Simulation summary

GaGeSi3As (No. 19) by r2SCANh => theoretical least direct gap 2.18 eV, theoretical band gap with spin-orbit coupling 1.77 eV, density 3.81 g/cm³, energy above competing phases 97 meV/atom
Al4OsMn (No. 123) by DFT (r2SCAN) => volume 14 Å³ per atom
SnHf4Pt3S16 (No. 166) by r2SCAN+rVV10 => density 6.17 g/cm³, energy above competing phases 10 meV/atom, cohesive energy 5.21 eV/atom
TcZrHf2O (No. 123) by DFT (PBEsol) => shear modulus 96 GPa, Young's modulus 247 GPa
V2TiCrRbO8 (No. 8) by r2SCAN+U => largest atomic moment 2.38 μB, magnetisation 0.00 T, lead of parallel spins over the best other order -1 meV per magnetic atom
Ag3Cd2In (P-3m1), start: r²SCAN by G0W0 from r2SCAN => lifetime of electrons at 2 eV by G0W0 19.2 fs, inelastic mean free path of electrons at 2 eV by G0W0 25.4 nm, lifetime of holes at 2 eV by G0W0 14.5 fs, inelastic mean free path of holes at 2 eV by G0W0 18.0 nm, inelastic mean free path of electrons at 5 eV by G0W0 4.9 nm
InZn2AsSe2 (No. 44) by DFT (r2SCAN) => electronic permittivity by r2SCAN 8.04
GdCuO2 (I41/amd) by Boltzmann equation in the hybrid HSE06 => share of the lattice thermal conductivity that is tunnelling between modes at 300 K by the Boltzmann equation in HSE06 4.42 %, mean width of the phonons, as a share of their frequency, at 300 K by the Boltzmann equation in HSE06 2.36 %
W2Ti3O12 (No. 60) by DFT (r2SCAN) => net moment 0.0 μB per atom
ZrBaCl6 (No. 148) by r2SCAN+rVV10 => shear modulus 7 GPa, Young's modulus 19 GPa
IrSc2Ba3O9 (No. 71) by DFT (r2SCAN) => net moment 0.0 μB per atom
Lu3O4Br (Cmcm) by DFT (r2SCAN) => bulk modulus 123 GPa
monoclinic lithium metavanadate by DFT (r2SCAN) => electronic permittivity by r2SCAN 3.73
Nb6GaGe (Pm-3) by r2SCAN with the coupling to phonons => Sommerfeld coefficient γ in r2SCAN 94.30 mJ/(mol K²)
Ti2O2N (No. 71) by DFT (r2SCAN) => net moment 0.0 μB per atom
Tl3PO4 (P63), (25-70) surface by DFT (r2SCAN) => surface energy 0.2 J/m²